DFT results

Calculations on AlN with 4.17% cation-site Yb doping in the layered-hexagonal (h-BN-type) phase, layers held planar (fully relaxed Al46Yb2N48 supercell, one special quasi-random structure) with r2SCAN (remark: not checked against measurements) yield a lattice constant a of 3.320 Å and a lattice constant c of 4.186 Å.

With r2SCAN, we obtain for layered hexagonal (held flat) Al0.67Sc0.33N with B on 16.7% of the cation sites (clamped to the wurtzite phase's (0001) plane at 0% biaxial strain, one quasi-random Al24Sc16B8N48 cell) (remark: not checked against measurements) a lattice constant a of 3.221 Å and a lattice constant c of 4.762 Å.